First-principles data

[B3LYP-D4/C-PCM with no outer waters] aqueous [Ru(C4H4O5)(H2O)4]⁺, octahedral, doublet, ligand bound by 1 alcohol O and 1 carboxyl O, protonated at carboxyl O; ligand, in any protonation state: L-malate: highest normal-mode frequency (harmonic) = 3805 cm^-1
[B3LYP-D4/C-PCM with no outer waters] [Fe(C3H2O4)(H2O)4]⁺ dissolved in water, octahedral, sextet, ligand bound by 2 carboxyl O; ligand, in any protonation state: malonate: highest normal-mode frequency (harmonic) = 3807 cm^-1
[B3LYP-D4/C-PCM with no outer waters] triply charged cation [HfCl(H2O)7]³⁺ in water, eight-coordinate dodecahedral, singlet spin state: highest normal-mode frequency (harmonic) = 3808 cm^-1
[B3LYP-D4/C-PCM with no outer waters] aqueous-phase [NbO(O2)(OH)2(H2O)2]−, distorted pentagonal bipyramidal, singlet, ligand bound by 2 O; ligand, in any protonation state: peroxide: highest normal-mode frequency (harmonic) = 3839 cm^-1
[B3LYP-D4/C-PCM with no outer waters] aqueous C2H5O7P2³⁻, singlet, closed by a hydrogen bond from an acidic OH to another of its oxygens, protonated at alcohol O and phosphoryl O; ligand, in any protonation state: 1-hydroxyethane-1,1-diphosphonate: highest normal-mode frequency (harmonic) = 3608 cm^-1
[B3LYP-D4/C-PCM with no outer waters] [Au(C3H4N2)(OH)](aq), linear, singlet, ligand bound by 1 ring N, protonated at ring N; ligand, in any protonation state: pyrazole: highest normal-mode frequency (harmonic) = 3785 cm^-1
[B3LYP-D4/C-PCM with no outer waters] aqueous [Cr(OH)2(H2O)4]⁺, octahedral, quartet: highest normal-mode frequency (harmonic) = 3813 cm^-1
[B3LYP-D4/C-PCM with no outer waters] molecule of C2H3N3 in an aqueous environment, singlet, protonated at ring N; ligand, in any protonation state: 1,2,4-triazole: highest normal-mode frequency (harmonic) = 3591 cm^-1
[B3LYP-D4/C-PCM with no outer waters] aqueous [Co(C2H3N3)(OH)(H2O)4]²⁺ ion, octahedral, singlet, ligand bound by 1 ring N, protonated at ring N; ligand, in any protonation state: 1,2,4-triazole: highest normal-mode frequency (harmonic) = 3791 cm^-1
[B3LYP-D4/C-PCM with no outer waters] aqueous [Al(H2O)6]³⁺, octahedral, singlet: highest normal-mode frequency (harmonic) = 3799 cm^-1
[B3LYP-D4/C-PCM with no outer waters] [Cu(C2H3O2)2(H2O)3](aq), square pyramidal, doublet, ligand bound by 2 carboxyl O; ligand, in any protonation state: acetate: highest normal-mode frequency (harmonic) = 3839 cm^-1
[B3LYP-D4/C-PCM with no outer waters] aqueous [In(OH)4]⁻, tetrahedral, singlet: highest normal-mode frequency (harmonic) = 3803 cm^-1
[B3LYP-D4/C-PCM with no outer waters] doubly charged C4H5NO4 anion in the aqueous phase, singlet; ligand, in any protonation state: L-aspartate: highest normal-mode frequency (harmonic) = 3562 cm^-1
[B3LYP-D4/C-PCM with no outer waters] aqueous [VO(OH)3], tetrahedral, singlet: highest normal-mode frequency (harmonic) = 3763 cm^-1
[B3LYP-D4/C-PCM with no outer waters] aqueous [Cu(C2H7NO)(H2O)4]²⁺ ion, octahedral, doublet, ligand bound by 1 alcohol OH and 1 amine N, protonated at coordinated alcohol O; ligand, in any protonation state: ethanolamine: highest normal-mode frequency (harmonic) = 3840 cm^-1
[B3LYP-D4/C-PCM with no outer waters] [Ir(OH)3(H2O)3](aq), geometry: octahedral, multiplicity: 1: highest normal-mode frequency (harmonic) = 3774 cm^-1